Simulation summary

Formula & Case & Functional & Remark & Result \\
\hline
vacancy of Sn beside an adatom of H in free-standing monolayer 1T-SnS2 & - & r2SCAN+rVV10 & a lower bound, as the guest's own compounds aren't counted; not checked against measurements & formation energy when neutral (Sn-rich, with H from H2 gas) 3.88 eV; formation energy when neutral (S-rich, with H from H2 gas) 2.50 eV \\
CH3OH* → CH3* + OH* on Rh(111) precovered with 11.9 F atoms/nm² & 1.01 nm² cell & rev-vdW-DF2 & this method missed its lab check on clean surfaces' barriers & activation barrier from the adsorbed reactant 2.97 eV; reverse activation barrier from the separately adsorbed products 1.81 eV; energy of the transition state relative to the gas-phase reactant 1.54 eV; energy of the transition state less that on the clean surface, both relative to the gas 0.36 eV \\
gas-phase dissociative ionization e⁻ + CrO2Et2 → Cr(O)Et2⁺ (rearranged) + O + 2 e⁻ & - & PBE0-D3(BJ)//ωB97X-D3(BJ) & not checked against measurements; the double hybrid and the other functionals disagree & thermochemical threshold energy at 0 K 12.12 eV \\
amorphous In-Ga-Zn oxide (In:Ga:Zn = 1:3:6) & H atom (neighbours Ga at 1.60 Å (which has 3 O), Zn at 1.93 Å (3 O); nearest O at 2.55 and 2.61 Å) at an O vacancy holding two H (charge 0; as two H on metals; the missing O was bonded to 2 Ga and 1 Zn; nearest metals Ga at 1.8 Å, Ga at 1.9 Å, Zn at 2.5 Å, Ga at 2.6 Å and Zn at 3.2 Å) & HSE06 on r2SCAN geometries & such values missed their lab check, which had only other elements; a learned potential made the glass & quadrupole coupling C_Q of ²H 0.062 MHz; field-gradient asymmetry η 0.36 \\
bare (0001) face of low quartz (SiO2) terminated by siloxane groups & reaction SiH(NMe2)3 → SiH(NMe2)2* + NMe2* (dissociative adsorption), 1.44 nm² cell & RPBE//r2SCAN+rVV10 & not checked against measurements & adsorption energy before reaction (negative if bound) 0.36 eV \\
anion-site P-doped (2.08%) layered hexagonal Al0.75Sc0.25N, constrained flat & stress-free, one quasi-random Al36Sc12PN47 cell & HSE06 on r2SCAN+rVV10 geometries & not checked against measurements & energy relative to the wurtzite phase 151.4 meV per formula unit \\
otherwise Cl-covered Si(001)-2×1 & reaction I* + H* → HI(g) (recombinative desorption) at the two atoms of one dimer (Ge-I and Ge-H), 2.36 nm² cell & transition-state theory on rev-vdW-DF2//r2SCAN+rVV10 & r2SCAN+rVV10 missed its lab check on barriers; the products lie above the transition state & log10 of the rate constant of crossing the barrier in s⁻¹ (400 °C) 2.9; log10 of the rate constant of crossing the barrier in s⁻¹ (600 °C) 5.3; log10 of the rate constant of crossing the barrier in s⁻¹ (800 °C) 6.8; log10 of the rate constant of crossing the barrier in s⁻¹ (1000 °C) 7.9 \\
single nickel adatom supported on monolayer PtSe2 in the 1T phase & unreacted with the surface & DFT (PBEsol) & the same calculation in r2SCAN+rVV10 missed its lab check & binding energy against the free atom (positive if bound) 3.57 eV \\